Calculations on a surface Co atom (bonded to 9 Co, and to Cl of the adsorbate; 0.1 Å above the adsorbate-free surface's top heavy atom; one of 5 alike) beside the adsorbed product of the step AlCl3 → AlCl2* + Cl* on bare Co(0001) surface (coverage 1.19 per nm²) with r2SCAN+rVV10 (remark: the product may have lower forms) yield a shortest Co-Co bond distance of 2.41 angstrom, a longest Co-Co bond distance of 2.54 angstrom and a surface–adsorbate Co–Cl bond length of 2.53 angstrom.